Computed values

r2SCAN meta-GGA predicts that a Ga atom (bonded to 4 O; 2.98 Å from the defect) at interstitial H (charge +1; as a hydroxyl; nearest metals In at 2.5 Å, Zn at 2.5 Å, Zn at 2.7 Å, Zn at 2.7 Å and In at 2.7 Å) in amorphous InGaZnO4 quenched at 270 K/ps (remark: such values missed their lab check; a learned potential made the glass) has a ⁷¹Ga NMR quadrupolar coupling parameter C_Q of 20.3 MHz and a η (EFG) of 0.48.

PBEsol ΔSCF on r2SCAN+rVV10 geometries predicts that a surface O atom (bonded to 2 Si, and to Al of the adsorbate; 1.5 Å below the adsorbate-free surface's top heavy atom) beside intact adsorbed AlCl3 on CH3-functionalized a-SiO2 with 4.1 Si-CH3 sites per nm² (surface coverage 0.69 nm⁻²) (remark: its lab check passed, but had no case like this; one small patch, and a learned potential made the glass) has an O 1s BE (vs. E_vac of the adsorbate-free surface, one-point calibration to experiment) of 538.40 eV and an O 1s chemical shift referenced to the substrate's own O 1s line of 1.09 eV.